DFT results

Q: What does r²SCAN give for a (11-1) slab of monoclinic FeSiB (C2/m)?
A: The surface energy is 1.80 J/m2.

Task: estimate the AMSET without the carriers' screening of phonons (r2SCAN's bands fitted to HSE06's, with spin-orbit coupling) result for tetragonal CuCd₂AlTe₄ (I-42m).
Answer: fraction of hole scattering due to polar phonons in the pure crystal at 900 K 94 %, p-type power factor anisotropy at 900 K (AMSET, best-axis peak over worst-axis value at the same doping) 1.1, p-type PF_max (AMSET, best axis, 900 K) 18.9 μW/(cm K²), AMSET electrical conductivity at 900 K for a hole concentration of 10¹⁹ cm⁻³ 26 S/cm and hole mobility at p = 10¹⁹ cm⁻³ and 900 K (AMSET) 16 cm²/Vs

Task: estimate the strained cells' stresses (r2SCAN+rVV10) result for Sc2GeTe4 (C2/m).
Answer: input longitudinal modulus for the AMSET calculation 76 GPa

Q: What does HSE give for trigonal BaMnTeO₆ (P312)?
A: The cutoff MFP giving half of the total lattice thermal conductivity at 300 K by the BTE with the HSE06 hybrid functional is 23.7 nm and the relative contribution of four-phonon processes to the scattering of heat-carrying modes at 300 K, from the Boltzmann transport equation with HSE06 is 6.1 %.

Task: estimate the r2SCAN+rVV10 result for InAsSe (Pnma).
Answer: cell volume per atom 26.8 Å³/atom

Task: estimate the Boltzmann equation in r2SCAN result for orthorhombic MgVO₃ (Cmcm).
Answer: coherence fraction κ_C/(κ_P + κ_C) at 300 K from r2SCAN BTE calculations 2.60 % and mean relative phonon linewidth at 300 K (BTE, r2SCAN) 1.67 %

Task: estimate the strained cells' stresses (r2SCAN) result for chalcopyrite AgInSe₂ (I-42d) (temperature: 900, bands: hse06, carriers: electrons, doping: 19).
Answer: input longitudinal modulus for the AMSET calculation 69 GPa

Task: estimate the r²SCAN result for rhombohedral BiAl(BO₃)₂ (R-3).
Answer: formation energy -2.48 eV/atom